Calculated properties

Compound, System, Method, Remark, Result
Sn_Si near the interface of SiO2 with the polar (0001) and (000-1) faces of 4H-SiC, "1.2 Å into the amorphous SiO2 from interface 2, the C face, (000-1), of 4H-SiC against SiO2, at a site bonded to 1 C + 3 O", HSE06, one site in one model; its depth differs with its charge, "integrated spin density in charge state -2 0.00 μB; Sn–O bond length, the shortest bond of the Sn atom, in charge state -2 2.001 Å; partial charge of the tin atom from intrinsic atomic orbitals, charge state -2 0.93 e"
gallium vacancy in the vicinity of the interface between a pseudomorphic Al0.25Ga0.75N layer and GaN(0001), "3.5 Å into the Al0.25Ga0.75N from interface 2, the N face, (000-1), of GaN against Al0.25Ga0.75N, at a site bonded to 4 N", HSE06, one site in one model; the defect moves or rebonds away from this site, integrated spin density in charge state +3 0.00 μB; smallest N-N interatomic distance across the vacant site (charge state +3) 1.26 Å
a Si vacancy near the interface of SiO2 on Si(001) (model 3), "7.6 Å into the Si from interface 1, at a site bonded to 4 Si", HSE06, one site in one model, integrated spin density in charge state 0 0.00 μB; smallest Si-Si interatomic distance across the vacant site (charge state 0) 2.85 Å
an O dangling bond (backed by one Hf) with Cl in place of the O near the interface of amorphous HfO2 on monolayer MoS2, 2.0 Å into the amorphous HfO2 from interface 1, HSE06+D3(BJ), one site in one model, "integrated spin density in charge state 0 0.00 μB; Cl–Hf bond length, the shortest bond of the Cl atom, in charge state 0 2.380 Å; partial charge of the chlorine atom from intrinsic atomic orbitals, charge state 0 -0.39 e"
interstitial O near the interface of amorphous HfO2 on amorphous Al2O3, "5.5 Å into the amorphous Al2O3 from interface 1, bonded to 1 Al + 1 O at charge +1, bonded to 3 Al at charge -2", HSE06, one site in one model, "integrated spin density in charge state 0 0.00 μB; nearest-neighbour distance of the O atom (O–O), q = 0 1.488 Å; partial charge of the oxygen atom from intrinsic atomic orbitals, charge state 0 -0.47 e"
Ga substituting for As near the interface of Al2O3 with As-terminated GaAs(001), "9.4 Å into the GaAs from interface 2, the lower As-terminated (001) face of GaAs against Al2O3, at a site bonded to 4 Ga", HSE06, one site in one model, "integrated spin density in charge state -1 1 μB; nearest-neighbour distance of the Ga atom (Ga–Ga), q = -1 2.385 Å; partial charge of the gallium atom from intrinsic atomic orbitals, charge state -1 -0.28 e; Hirshfeld spin moment of the Ga atom carrying the most spin, charge state -1 0.22 μB"
interstitial F near the a-Al2O3/a-InGaZnO4 interface, "6.3 Å into the amorphous InGaZnO4 from interface 2, bonded to 2 In at charge +1, bonded to 2 In + 1 Zn at charge -1", HSE06, one site in one model, "integrated spin density in charge state +1 0.00 μB; F–In bond length, the shortest bond of the F atom, in charge state +1 2.216 Å; partial charge of the fluorine atom from intrinsic atomic orbitals, charge state +1 -0.56 e"
vacancy on the Ga site near the interface of SiO2 on both polar surfaces of GaN, "0.6 Å into the GaN from interface 1, the Ga face, (0001), of GaN against SiO2, at a site bonded to 3 N + 1 O", HSE06, one site in one model, "integrated spin density in charge state -2 1 μB; closest O···N approach across the vacancy at charge state -2 2.76 Å; Hirshfeld spin moment of the N atom carrying the most spin, charge state -2 0.76 μB"
O vacancy with added F near the interface of orthorhombic Hf0.5Zr0.5O2(100) on amorphous Al2O3, 0.0 Å into the amorphous Al2O3 from interface 1, HSE06, one site in one model, "integrated spin density in charge state -1 0.00 μB; F–Al bond length, the shortest bond of the F atom, in charge state -1 1.886 Å; partial charge of the fluorine atom from intrinsic atomic orbitals, charge state -1 -0.47 e"
one Ne atom on free-standing graphene with a four-atom hole (one C and its three neighbours), in its physisorption well, RPBE-D3(0) on r2SCAN+rVV10 geometries, -, net spin magnetic moment μ_s 0.01 μB
N_O in the vicinity of the SiO2/Si3N4 heterointerface, "0.3 Å into the amorphous SiO2 from interface 2, at a site bonded to 2 Si", HSE06, one site in one model, "integrated spin density in charge state +1 0.00 μB; N–O bond length, the shortest bond of the N atom, in charge state +1 1.457 Å; partial charge of the nitrogen atom from intrinsic atomic orbitals, charge state +1 -0.66 e"
Si vacancy containing 4 extra H near the interface of an amorphous SiO2 film on amorphous InGaZnO4, 1.8 Å into the amorphous SiO2 from interface 1, HSE06, one site in one model, "integrated spin density in charge state +1 1 μB; Hirshfeld spin moment of the O atom carrying the most spin, charge state +1 0.59 μB"
substitutional N on the O site near the interface of Al2O3 on GaN(0001), "1.1 Å into the amorphous Al2O3 from interface 2, the N face, (000-1), of GaN against Al2O3, at a site bonded to 3 Al", HSE06, one site in one model, "integrated spin density in charge state +1 0.00 μB; nearest-neighbour distance of the N atom (N–N), q = +1 1.601 Å; partial charge of the nitrogen atom from intrinsic atomic orbitals, charge state +1 -0.73 e"
an O vacancy near the interface of amorphous SiO2 on β-Ga2O3(010), "5.8 Å into the amorphous SiO2 from interface 1, at a site bonded to 2 Si", HSE06, one site in one model, integrated spin density in charge state 0 0.00 μB; smallest Si-Si interatomic distance across the vacant site (charge state 0) 2.41 Å
SiO2/Si0.75Ge0.25(001) strained to Si, "Si dangling bond (backed by two Si and one Ge, a centre of the Pb family) with added Cl near the interface, 0.9 Å into the Si0.75Ge0.25 from interface 1", HSE06, one site in one model, "integrated spin density in charge state 0 0.00 μB; Cl–Si bond length, the shortest bond of the Cl atom, in charge state 0 2.072 Å; partial charge of the chlorine atom from intrinsic atomic orbitals, charge state 0 -0.27 e"
"oxygen vacancy with incorporated nitrogen near the interface of amorphous HfO2 on amorphous SiO2, model 2", 1.0 Å into the amorphous HfO2 from interface 1, HSE06, one site in one model, "integrated spin density in charge state +3 0.00 μB; N–O bond length, the shortest bond of the N atom, in charge state +3 1.222 Å; partial charge of the nitrogen atom from intrinsic atomic orbitals, charge state +3 -0.11 e"
one Ar atom on free-standing 1H-MoSe2 monolayer containing one O_Se substitution in the upper Se sublayer, at the transition state for passing through, HSE06-D3(BJ) on r2SCAN+rVV10 geometries, bonds of the sheet break open; new bonds form within the sheet, net spin magnetic moment μ_s 2 μB; calculated E_LUMO − E_HOMO at Γ (81 sheet atoms per periodic cell) 1.02 eV
substitutional As on the Ga site near the interface of In0.5Ga0.5As grown pseudomorphically on InP(001), "5.2 Å into the In0.5Ga0.5As from interface 1, at a site bonded to 4 As", HSE06, one site in one model, "integrated spin density in charge state +1 1 μB; nearest-neighbour distance of the As atom (As–As), q = +1 2.535 Å; partial charge of the arsenic atom from intrinsic atomic orbitals, charge state +1 0.25 e; Hirshfeld spin moment of the As atom carrying the most spin, charge state +1 0.17 μB"
SiO2 on Si0.5Ge0.5(001) strained to Si, "Si dangling bond (backed by two Si and one Ge, a model of the Pb1 centre) with added F near the interface, 1.0 Å into the Si0.5Ge0.5 from interface 1", HSE06, one site in one model, "integrated spin density in charge state 0 0.00 μB; F–Si bond length, the shortest bond of the F atom, in charge state 0 1.611 Å; partial charge of the fluorine atom from intrinsic atomic orbitals, charge state 0 -0.54 e"
one H atom on free-standing monolayer h-BN with a vacancy cluster of one B and its three nearest neighbours, where it lands, HSE06-D3(BJ) on r2SCAN+rVV10 geometries, bonds of the sheet break open, net spin magnetic moment μ_s 1 μB; calculated E_LUMO − E_HOMO at Γ (68 sheet atoms per periodic cell) 2.70 eV
an As vacancy with added 2 H near the interface of Al2O3 on As-terminated In0.5Ga0.5As(001), "1.1 Å into the In0.5Ga0.5As from interface 1, the upper As-terminated (001) face of In0.5Ga0.5As against Al2O3", HSE06, one site in one model, "integrated spin density in charge state 0 1 μB; Hirshfeld spin moment of the In atom carrying the most spin, charge state 0 0.34 μB"
O vacancy near the a-Al2O3/c-In2O3(001) (bixbyite) interface, "3.1 Å into the amorphous Al2O3 from interface 2, at a site bonded to 3 Al", HSE06, one site in one model, integrated spin density in charge state +2 0.00 μB; smallest Al-Al interatomic distance across the vacant site (charge state +2) 4.05 Å
Al2O3/Si(001) interface with As substituting the Si of a dangling bond backed by two Si and one O, "0.6 Å into the Si from interface 2, the lower (001) face of Si against Al2O3", HSE06, one site in one model, "integrated spin density in charge state -2 0.00 μB; As–Si bond length, the shortest bond of the As atom, in charge state -2 2.330 Å; partial charge of the arsenic atom from intrinsic atomic orbitals, charge state -2 -0.42 e"
interstitial carbon near the 4H-SiC(0001)/Al2O3 interface, "4.0 Å into the amorphous Al2O3 from interface 2, the C face, (000-1), of 4H-SiC against Al2O3, bonded to 1 Al + 2 O at charge +2, bonded to 5 Al at charge -4", HSE06, one site in one model, "integrated spin density in charge state 0 0.00 μB; C–O bond length, the shortest bond of the C atom, in charge state 0 1.246 Å; partial charge of the carbon atom from intrinsic atomic orbitals, charge state 0 0.27 e"
interstitial-type O defect near the interface of an orthorhombic Hf0.5Zr0.5O2(100) layer on non-crystalline SiO2, "0.5 Å into the amorphous SiO2 from interface 2, bonded to 1 O + 1 Zr at charge 0, bonded to 1 Hf + 1 Si + 1 Zr at charge -2", HSE06, one site in one model; the defect moves or rebonds away from this site, "integrated spin density in charge state -1 1 μB; O–Si bond length, the shortest bond of the O atom, in charge state -1 1.593 Å; partial charge of the oxygen atom from intrinsic atomic orbitals, charge state -1 -0.90 e; Hirshfeld spin moment of the O atom carrying the most spin, charge state -1 0.79 μB"
Mo on Al's site near the interface of amorphous Al2O3 on monolayer MoS2, "2.9 Å into the amorphous Al2O3 from interface 1, at a site bonded to 4 O", HSE06+D3(BJ), one site in one model, "integrated spin density in charge state +1 2 μB; Mo–O bond length, the shortest bond of the Mo atom, in charge state +1 1.860 Å; partial charge of the molybdenum atom from intrinsic atomic orbitals, charge state +1 1.64 e; Hirshfeld spin moment of the Mo atom carrying the most spin, charge state +1 1.59 μB"
a Si dangling bond (backed by two Si and one O) with Sb in place of the Si near the interface of HfO2 on Si(001), "0.6 Å into the Si from interface 2, the lower (001) face of Si against HfO2", HSE06, one site in one model, "integrated spin density in charge state -2 0.00 μB; Sb–Si bond length, the shortest bond of the Sb atom, in charge state -2 2.528 Å; partial charge of the antimony atom from intrinsic atomic orbitals, charge state -2 -0.24 e"
"undercoordinated Ge site (one dangling bond, three bonds to Ge) occupied by Sb instead of Ge near the interface between a film of GeO2 and its Ge(001) substrate", 1.4 Å into the Ge from interface 2, HSE06, one site in one model, "integrated spin density in charge state -2 0.00 μB; Sb–Ge bond length, the shortest bond of the Sb atom, in charge state -2 2.657 Å; partial charge of the antimony atom from intrinsic atomic orbitals, charge state -2 0.26 e"
Al vacancy in the near-interface region of SiO2 on polar-face Al0.25Ga0.75N, "1.4 Å into the Al0.25Ga0.75N from interface 2, the N face, (000-1), of Al0.25Ga0.75N against SiO2, at a site bonded to 4 N", HSE06, one site in one model; the defect moves or rebonds away from this site, "integrated spin density in charge state 0 1 μB; smallest N-N interatomic distance across the vacant site (charge state 0) 1.38 Å; Hirshfeld spin moment of the N atom carrying the most spin, charge state 0 0.58 μB"